DFT results

Pb5Hg2S4Se3 (R3m, #160) was studied in BEEF-vdW (remark: doubtful), where its average electron effective mass equals 0.51 mₑ.

Within PBEsol, ordered Ga0.125Al0.875Sb (P3m1, #156) is found to have an average electron effective mass of 0.09 mₑ.

Within PBEsol, CrYF6 (R-3, #148) (remark: doubtful) is found to have an average electron effective mass of 1.39 mₑ.

Within PBEsol, ordered SrSe0.25Te0.75 (Cmmm, #65) (remark: doubtful) is found to have an average electron effective mass of 0.34 mₑ.

In2GeS (I-42d) was studied in HISS+SOC, where its average electron effective mass equals 0.07 mₑ.

SnZn3Se4 (I-42m, #121) was studied in PBEsol, where its average electron effective mass equals 0.36 mₑ.

HgCdMgTe3 (Cm, #8) was studied in PBEsol, where its average electron effective mass equals 0.07 mₑ.

ordered SnGe1.5Si0.5N4 (R3m, #160) was studied in PBEsol, where its average electron effective mass equals 0.26 mₑ.

In2AgLiSeS3 (P1, #1) was studied in r2SCAN, where its average electron effective mass equals 0.21 mₑ.

BiCuSrTe3 (P21/m, #11) was studied in optB88-vdW, where its average electron effective mass equals 0.22 mₑ.

TiZr2SiO8 (C222, #21) was studied in HSE06, where its average electron effective mass equals 1.15 mₑ.

VGaO4 (I-4, #82) was studied in LDA+U, where its average electron effective mass equals 2.14 mₑ.